r2SCAN meta-GGA predicts that kagome Fe3Sn2 has a mass density of 8.19 g/cm3, a decomposition energy ΔEd (compound minus competing phases) of 70 meV per atom, an energy of cohesion of 4.03 eV per atom and a N(EF) of 0.53 per eV per atom.